Calculated properties

crystal, space group, case, theory, E_form [eV per atom], expt.
C3 La2 Ni5, "P4/mbm, tetragonal", ISPIN = 1, DFT-r2SCAN, -0.32, -
Cu1 La1 Sn2, "P4/nmm, tetragonal", -, DFT-r2SCAN, -0.50, -
Pd1 Sb4 Ti1, "I422, tetragonal", -, DFT-r2SCAN, -0.27, -
Hg1 S5 Si2, "I-4, tetragonal", -, DFT-PBE, -0.54, -
manganese(III) arsenate (MnAsO4), "P-1, triclinic", -, r²SCAN+U, -1.64, -
KH2PO4, Fdd2, -, r²SCAN+rVV10, -2.00, KH2PO4 (I-42d): formation enthalpy -1568.3 kJ/mol (298 K)
cesium manganese iodide (CsMnI3), "P63/mmc, hexagonal", -, DFT-r2SCAN, -1.25, -
Sr4NiCo2O9, C2/m, -, DFT-r2SCAN, -2.13, -